Computed values

tetragonal Ru4Sc3V in P4/mmm was studied in DFT-PBEsol (remark: without LO-TO splitting), where its ω_max(Γ) equals 338 1/cm. Within SevenNet-0 (machine-learned potential), orthorhombic NiPY2 in Amm2 (remark: without LO-TO splitting) is found to have an ω_max(Γ) of 256 1/cm. Within PET-OMAD-S (machine-learned potential), tetragonal Sb2SnSr2 in P4/mbm (remark: without LO-TO splitting) is found to have an ω_max(Γ) of 151 1/cm. Within MACE-MPA-0 (machine-learned potential), TiNb2Sn in F-43m (remark: without LO-TO splitting) is found to have an ω_max(Γ) of 235 1/cm. hexagonal C2PSeTi4 in P-6m2 was studied in PET-OMAD-S (machine-learned potential) (remark: without LO-TO splitting), where its ω_max(Γ) equals 591 1/cm. BaMgO2 in Pnma was studied in DFT-PBEsol (remark: without LO-TO splitting), where its ω_max(Γ) equals 673 1/cm. tetragonal CaCoGe2Ni in I-4m2 was studied in DFT-PBEsol (remark: without LO-TO splitting), where its ω_max(Γ) equals 280 1/cm. hexagonal Mn2Te3 in P63/mcm was studied in MACE-MPA-0 (machine-learned potential) (remark: without LO-TO splitting), where its ω_max(Γ) equals 164 1/cm. Within DFT-PBEsol, tetragonal tantalum diboride in I41/amd (remark: without LO-TO splitting) is found to have an ω_max(Γ) of 808 1/cm. tetragonal As4BaCo6 in I4/mmm was studied in DFT-r2SCAN (remark: without LO-TO splitting), where its ω_max(Γ) equals 315 1/cm. Within MEAM (force field), tetragonal FePd8 in I4/mmm (remark: without LO-TO splitting) is found to have an ω_max(Γ) of 191 1/cm. CoAu2AgIn in P3m1 was studied in PET-OMat-S (machine-learned potential) (remark: without LO-TO splitting), where its ω_max(Γ) equals 187 1/cm. Within DFT-PBEsol, cubic CaIrY in F-43m (remark: without LO-TO splitting) is found to have an ω_max(Γ) of 218 1/cm. Within PET-MAD-S 1.6+D3(BJ) (machine-learned potential), tetragonal Hg4MgSe5 in I-4m2 (remark: without LO-TO splitting) is found to have an ω_max(Γ) of 290 1/cm. Within MACE-MPA-0 (machine-learned potential), rhombohedral RhSr2Zn in R3m (remark: without LO-TO splitting) is found to have an ω_max(Γ) of 200 1/cm. hexagonal AsHfSbZr in P-6m2 was studied in PET-OMat-S (machine-learned potential) (remark: without LO-TO splitting), where its ω_max(Γ) equals 249 1/cm.